Computed values

compound & space group & case & method & remark & result \\
\hline
AlGaInSb₃ & Imm2 & neutral In on the Ga site, 30-atom cell, from the pure elements & DFT-PBEsol & - & ΔEf 0.06 eV \\
Al₃Ga₄As₇ & P1 & Te dopant on an As site (site 6 of 7), 1 in 14 & DFT-PBE & doubtful: it includes the strain energy of another functional's geometry & substitution energy E_sub 1.10 eV \\
(111)-oriented Cu3Au-type Ni₃Mn surface & - & 8.1 Å film & DFT-PBEsol & - & surface energy σ 2.44 J m⁻² \\
MoWO₆ & P2₁/m & N dopant on an O site (site 6 of 6), 4.17% N & rev-vdW-DF2 & - & unit-cell edge length a 3.874 Å; unit-cell edge length b 3.739 Å; lattice constant c 14.14 Å; ⟨d⟩ from the doped site to its 2 NNs 1.962 Å; relative change in volume per atom 0.416 % \\
(001)-oriented NiPt₃Fe₂ surface & P2/m & 6.6 Å film & RPBE & - & net spin moment 1.37 Bohr magnetons per atom \\
Hf8C5 & R-3m & Zr substituting for Hf (3-fold site), 12.5% Zr & DFT (r2SCAN) & doubtful & ⟨d⟩ from the doped site to its 3 NNs 2.298 Å \\
(010)-oriented Ti₂ZrN₃ surface & Immm & 8.8 Å film & rev-vdW-DF2 & - & WF 2.91 eV \\
Al₂Ga₃As₄Sb & Imm2 & - & PET-OMAD-S (machine-learned potential) & - & G_Hill 34.58 GPa; modulus of elasticity (Hill average) 87.02 GPa \\
GeSiO4 & C2221 & Bi substituting for Ge, 1 in 4 & DFT-PBEsol & - & net spin magnetic moment per cell 1 μ_B; maximum site-projected spin moment 0.234 μ_B \\
NiZr & - & (010)-oriented film, about 15 Å thick, with Ti for the outermost Zr & DFT-PBE & - & WF 4.00 eV \\
(100)-oriented GaNi₂Sb surface & Pmn2₁ & 5.4 Å film & SevenNet-0 (machine-learned potential) & - & surface energy σ 0.99 J m⁻² \\
rutile MgF₂ & P4₂/mnm & S dopant on a F site, under +1.5% of biaxial strain in the (001) plane, 1 in 16 & PBE0@PBE & - & calculated gap between the highest occupied and lowest unoccupied levels 3.409 eV; net spin magnetic moment per cell 1 μ_B; maximum site-projected spin moment 0.461 μ_B \\
AgAl & Pm & - & DFT (r2SCAN) & - & unit-cell edge length a 5.597 Å; unit-cell edge length b 2.935 Å; lattice constant c 8.002 Å \\
1T-PtSe2 & P-3m1 & sheet, 1 layer & SCAN & - & calculated min. direct gap 1.867 eV \\
AgW₂ & Fmmm & - & MACE-MPA-0 (machine-learned potential) & - & mean atomic volume 16.4 A^3/atom \\
(110)-oriented zinc blende BeS surface & F4̄3m & 5.2 Å film & DFT (r2SCAN) & - & surface energy σ 0.74 J m⁻² \\
Mg₂SSe & P4̄m2 & As dopant on a Se site, 1 in 8 & PBEsol+D3(BJ) & - & net spin magnetic moment per cell 1 μ_B; maximum site-projected spin moment 0.288 μ_B \\
MoS2 & - & neutral Mo vacancy in a sheet, under +1.5% of biaxial strain in its plane, 36-atom cell & HSE06@PBE & - & ionization energy 6.10 eV \\
Pb2SSe & R-3m & - & DFT-PBE & - & mean atomic volume 28.5 A^3/atom \\
PbSb₂Te₄ & R3̄m & two-dimensional structure, 2 layers & rev-vdW-DF2 & - & mean nearest-neighbour distance 3.102 Å; out-of-plane distance between the outermost atoms 25.21 Å; mean interlayer d-spacing 13.97 Å \\
Fe₇Zn & Im3̄m & far pair & PET-OMat-S (machine-learned potential) & - & pair interaction energy E_int (negative values indicate attraction) -0.066 eV \\
(010)-oriented GaAgSSe surface & Cc & 4.1 Å film & r2SCAN+rVV10 & doubtful: it includes the strain energy of another functional's geometry & surface energy σ 0.44 J m⁻² \\
(112̄0)-oriented Bi₂ZnCdK₂ surface & P6̄m2 & 4.8 Å film & DFT-PBE & - & ionization energy 3.52 eV \\
SnHf₂SO₅ & - & two-dimensional structure & DFT-PBE & doubtful & electron affinity (EA) 4.59 eV \\